Crystal  Space group  Case  experiment  Functional  Remark  Result
Na2TlNbO4  I-42m, tetragonal  -  -  DFT-LDA  -  elastic tensor component C44 -4.33 GPa
SnGe6Si  I-4, tetragonal  +3% biaxial strain in the (001) plane, other dimensions held  -  HSE06 hybrid DFT  -  strain energy Es 22.18 meV per atom; half-trace of the in-plane stress tensor (compression negative) 4.870 GPa
Ti2HfMo2  R-3m, rhombohedral  -  -  MACE-MPA-0 (machine-learned potential)  -  bulk modulus B 150 GPa
brannerite-type copper metavanadate  C2/m, monoclinic  -  -  r2SCAN meta-GGA  doubtful: the cells may differ in a second way, such as a distortion that only some of them made, so their differences needn't come from the stated change; without LO-TO splitting  highest-frequency Γ mode without LO–TO splitting 938 cm^-1
Ag3TiAl4  P4/mmm, tetragonal  -  -  r2SCAN meta-GGA  -  softest optical mode frequency at q = 0 (negative if unstable) 44.22 cm^-1
GaBAsSb  P3m1, trigonal  -  -  PET-MAD-S 1.6 (machine-learned potential)  -  softest optical mode frequency at q = 0 (negative if unstable) 35.02 cm^-1
SrZn2GaSi  I4mm, tetragonal  -  -  DFT (PBEsol)  -  elastic tensor component C33 131.6 GPa; elastic tensor component C44 60.34 GPa; Poisson's ratio (Hill) 0.203; vL (polycrystal) 4.931 km/s; transverse elastic wave velocity in the polycrystal 3.012 km/s; Debye temperature ΘD from the average sound velocity 371.6 K
L12 CoPt3  -  +3.6% shear strain between [110] and [001]  unstrained CoPt3 (L1_2 ordered, Pm-3m): ordered moment = 1.64 μB (for Co, bulk, chemically ordered, polarized neutron scattering)  GAM  -  N(E) within ~0.2 eV of EF 1.412 states/eV per atom; ⟨vF⟩ 2.843 10⁵ m/s; spin polarisation near the Fermi level -59.19 %; highest spin moment of any atom 2.179 μ_B; strain energy Es 8.969 meV per atom; σ_shear 5.285 GPa
In2P2S2Te5Se  P1, triclinic  +0.5% uniaxial strain along [010]  -  r2SCAN meta-GGA  -  lattice parameter along the a axis 6.654 Å; lattice parameter b 6.828 Å; volumetric mass density 4.524 g/cm3; ⟨dNN⟩ 2.329 Å; minimum first-shell coordination distance d_min of S 2.049 Å; longest S–X distance (X = first-shell neighbor) 2.051 Å
ScCoIr2B2  Cccm  -  -  HSE03  -  calculated Eg 0.00 eV
CdSnZn2Te4  I-4, tetragonal  -1.5% uniaxial strain along [001]  -  r2SCAN meta-GGA  without LO-TO splitting  highest-frequency Γ mode without LO–TO splitting 171 cm^-1
CaYTeSe  R3m  -  -  DFT (PBEsol)  -  (ρλ)_avg over directions 20.28 10⁻¹⁶ Ω m²; in-plane ρ0 × λ (⊥ c) 17.43 10⁻¹⁶ Ω m²; (ρλ)_c 30.13 10⁻¹⁶ Ω m²; Poisson's ratio (Hill) 0.252; vL (polycrystal) 4.503 km/s; transverse elastic wave velocity in the polycrystal 2.592 km/s
CaAlSi  P4/nmm, tetragonal  -  -  N12  -  formation enthalpy -0.36 eV atom⁻¹
Ga2AlP2Sb  I-4m2  -  -  PET-OMAD-S (machine-learned potential)  -  elastic tensor component C44 46.34 GPa; Poisson's ratio (Hill) 0.276; empirically predicted hardness HV 5.382 GPa; vL (polycrystal) 5.201 km/s; transverse elastic wave velocity in the polycrystal 2.893 km/s; Debye temperature ΘD from the average sound velocity 338.5 K
MgLa2Ga3  P4/mmm, tetragonal  -  -  PET-OMat-S (machine-learned potential)  -  V/N 24.1 Å3/atom
1T-NbSe2  P-3m1  -  -  DFT-LDA  -  N(E) within ~0.2 eV of EF 0.523 states/eV per atom; ⟨vF⟩ 5.378 10⁵ m/s
vacancy-ordered double perovskite cesium hafnium bromide  Fm-3m, cubic  -  -  r2SCAN meta-GGA  -  softest optical mode frequency at q = 0 (negative if unstable) 31.47 cm^-1
CaBiS3  C2/m, monoclinic  -  -  DFT-LDA  -  calculated Eg 1.53 eV
YHfPdCu  F-43m  -  -  DFT (PBEsol)  -  V/N 18.7 Å3/atom
CaZrB4  P6/mmm, hexagonal  -  -  HSE06 hybrid DFT  -  elastic tensor component C33 347.6 GPa; elastic tensor component C44 141.4 GPa; Poisson's ratio (Hill) 0.138; vL (polycrystal) 9.570 km/s; transverse elastic wave velocity in the polycrystal 6.201 km/s; Debye temperature ΘD from the average sound velocity 907.1 K
Li2YBiTe4  P2/m, monoclinic  -  -  DFT (PBEsol)  -  static k value 39.2
LiNbO3-type zinc metastannate  -  +1.5% uniaxial strain along [1-100]  unstrained ZnSnO3 (R3c): band gap = 3.4 eV  DD-r²SCANH  -  calculated Eg 4.05 eV
IrInO4  I4_1md, tetragonal  -  -  r2SCAN meta-GGA  -  volumetric mass density 8.764 g/cm3; ⟨dNN⟩ 1.956 Å; lattice parameter along the a axis 6.566 Å; c-axis lattice parameter 6.522 Å; average In-site bond length (6 nearest neighbors) 2.127 Å
W3Rh  Pm-3m, cubic  on the lattice of W3Ag  -  HSE06 hybrid DFT  -  calculated Eg 0.00 eV